Simulation summary

[r²SCAN shifted to the HSE06 gap] TiLaO2N in P21: real part of the refractive index at 589 nm with the electric field 7° off the a axis = 2.62, real part of the refractive index for E ∥ b at 589 nm = 2.74, principal refractive index at 589 nm (axis nearly normal to the ab plane) = 2.90
[r²SCAN+rVV10 shifted to the HSE06 gap] BiAsN in Cm: refractive index n for 589 nm light polarised normal to (001) = 3.03, refractive index for 589 nm light polarised parallel to the a-axis = 4.11, real part of the refractive index for E ∥ b at 589 nm = 4.17
[r²SCAN+U+rVV10 shifted to the HSE06 gap] Rb3MnCl7 in P4/mbm: index of refraction at 589 nm for light polarized perpendicular to the c-axis = 2.10, refractive index along the c axis at 589 nm = 2.31
[r²SCAN shifted to the HSE06 gap] ZnBaOS in Pca21: refractive index for 589 nm light polarised parallel to the a-axis = 2.14, real part of the refractive index for E ∥ b at 589 nm = 2.20, refractive index along the c axis at 589 nm = 2.18
[r²SCAN shifted to the HSE06 gap] AlRaSi5O2N7 in P1: refractive index at 32° from [001] at a wavelength of 589 nm = 1.92, refractive index at 589 nm in a direction 53° from the b axis = 1.94, real part of the refractive index at 589 nm with the electric field 19° off the a axis = 1.95
[r²SCAN shifted to the HSE06 gap] BiMgS2Cl in C2/m: refractive index at 33° from [001] at a wavelength of 589 nm = 2.49, real part of the refractive index at 589 nm with the electric field 33° off the a axis = 2.79, real part of the refractive index for E ∥ b at 589 nm = 2.83
[r²SCAN+rVV10 shifted to the HSE06 gap] Cd4HgSe5 in R3m: index of refraction at 589 nm for light polarized perpendicular to the c-axis = 2.65, refractive index along the c axis at 589 nm = 2.75
[r²SCAN shifted to the HSE06 gap] MnBaS3 in P63/mmc: index of refraction at 589 nm for light polarized perpendicular to the c-axis = 3.36, refractive index along the c axis at 589 nm = 4.24
[r²SCAN shifted to the HSE06 gap] GaCuOS in P21/c: real part of the refractive index for E ∥ b at 589 nm = 2.21, refractive index at 6° from [001] at a wavelength of 589 nm = 2.29, refractive index at 589 nm nearly normal to the bc plane = 2.84
[r²SCAN+rVV10 shifted to the HSE06 gap] HfAc2Rb2S6 in C2/m: refractive index n for 589 nm light polarised normal to (001) = 2.12, refractive index for 589 nm light polarised parallel to the a-axis = 2.29, real part of the refractive index for E ∥ b at 589 nm = 2.30
[r²SCAN shifted to the HSE06 gap] β-VO5P: refractive index for 589 nm light polarised parallel to the a-axis = 2.12, real part of the refractive index for E ∥ b at 589 nm = 2.13, refractive index along the c axis at 589 nm = 2.13
[r²SCAN shifted to the HSE06 gap] CuHo3SiS7 in P63: index of refraction at 589 nm for light polarized perpendicular to the c-axis = 2.74, refractive index along the c axis at 589 nm = 2.65